First-principles data

Calculations on monoclinic In₂Al₅AsSb₄P₂ (space group No. 8) (uniaxial strain ε = -0.5% along [100]) with PBEsol yield an electron band mass of 0.10 m_0.
With PW91, we obtain for Y3In4N7 (space group C2/m) an electron band mass of 0.16 m_0.
With mBJ, we obtain for tetragonal SrAl₂HfO₆ (space group No. 123) (external pressure of 6 GPa) an electron band mass of 0.72 m_0.
Calculations on orthorhombic RbPbI₂Br (space group No. 47) with revTPSS yield an electron band mass of 0.52 m_0.
With PBEsol, we obtain for monoclinic Cu₂InAlO₄ (space group No. 12) (uniaxial strain ε = -0.5% along [100]) an electron band mass of 0.54 m_0.
With LDA, we obtain for monoclinic MgPb₄Se₃Te₂ (space group No. 8) (+1.5% shear deformation between [100] and [010]) an electron band mass of 0.20 m_0.
Calculations on Y4MgZnSe8 (space group F-43m) (at 2 GPa) with vdW-DF yield an electron band mass of 0.25 m_0.
Calculations on monoclinic BaPS₃ (space group No. 14) with PBEsol yield an electron band mass of 1.24 m_0.
With PBE, we obtain for an atomically thin sheet of W₂Se₃S (in-plane ε_xx = ε_yy = +4.8%) an electron band mass of 0.29 m_0.
With PBEsol, we obtain for WMoO6 (space group Cmm2) (-3% uniaxial strain along [001]) (remark: doubtful) an electron band mass of 0.46 m_0.
With LDA, we obtain for monoclinic Bi₂Sb₂S₃Te₃ (space group No. 8) (biaxially strained by +2% in the (010) plane) an electron band mass of 0.17 m_0.
Calculations on hexagonal W₃MoSe₈ (space group No. 187) (biaxially strained by +0.5% in the (0001) plane) with PBE+D3(BJ) yield an electron band mass of 0.51 m_0.
With WC, we obtain for α-CsSO₂F (biaxially strained by -2% in the (001) plane) an electron band mass of 3.57 m_0.
Calculations on glaserite K₃NaS₂O₈ (biaxially strained by +2.4% in the (101̄0) plane) with rSCAN yield an electron band mass of 0.51 m_0.
Calculations on an atomically thin sheet of ScBiSb₂S₆ with PBEsol yield an electron band mass of 0.25 m_0.
Calculations on monoclinic ZrTi₃O₈ (space group No. 8) (+2.4% biaxial strain in (100), no Poisson relaxation) with r2SCAN+D3(BJ)-ATM (remark: doubtful) yield an electron band mass of 2.50 m_0.
Calculations on orthorhombic Hf₂TiO₆ (space group No. 71) with PBE (remark: doubtful) yield an electron band mass of 2.67 m_0.
Calculations on trigonal Ga₂AlPAs₂ (space group No. 156) with r2SCAN yield an electron band mass of 0.10 m_0.
With r2SCAN+rVV10, we obtain for Li4ZrCO6 (space group C2) (on the lattice of Li4TiCO6) an electron band mass of 1.58 m_0.
With PBEsol, we obtain for orthorhombic LaTaO₄ (space group No. 36) (+3% shear deformation between [100] and [010]) an electron band mass of 1.48 m_0.
Calculations on ZrPtS4 (space group P2/m) with r2SCAN yield an electron band mass of 0.43 m_0.
Calculations on orthorhombic CaSrTi₂O₆ (space group No. 25) with PBE yield an electron band mass of 0.67 m_0.
With PBE, we obtain for trigonal Ga₂AlN₃ (space group No. 156) an electron band mass of 0.21 m_0.
Calculations on cubic Pb₂ZrSnO₆ (space group No. 225) with PBEsol yield an electron band mass of 0.28 m_0.